Calculations on Sc on Hf's site next to Sn on Hf's site in monoclinic HfO2 (space group P21/c) (charge 0, spin 1/2, about C1 symmetry, nucleus: O with 3 Hf at 2.04 to 2.19 Å, 2.69 Å from the atom with the most spin) with PBEsol on HSE06 geometries yield an isotropic ¹⁷O hyperfine coupling a of -7.17 MHz, an axial ¹⁷O hyperfine coupling b (A∥ = a + 2b) of -12.7 MHz and a net spin on the atom (in its Voronoi cell) of 0.081 electrons.
With LC-ωPBE-D3(BJ)/SMD//B3LYP-D4, we obtain for the aqueous cleavage of the Si-O bond of SiF-O at a corner of the cube Si8O12, whose other corners bear H (a cluster model of SiO2) by H3PO4 (3 further explicit waters, etchant at 1 mol/L, associative path) (remark: this method missed its lab check; the change with temperature is unreliable) a log10 of the Eyring rate per bond in s⁻¹ (80 °C, 1 mol/L of etchant) of 0.9.